DFT results

1. gaseous Fe(chd)(CO)2, name: dicarbonyl(1,3-cyclohexadiene)iron: PBE0-D3(BJ)//ωB97X-D3(BJ) (remark: not checked against measurements; the double hybrid and the other functionals disagree; a ground state's spin is unsure) ionization energy without geometry relaxation 7.24 eV, electron affinity (adiabatic) 1.74 eV